[PBEsol] HfSnSe4, two-dimensional structure (remark: doubtful: the cell and its end members may not have kept one structure): energy of mixing from SnSe2 and HfSe2 as such sheets = 54.84 meV/atom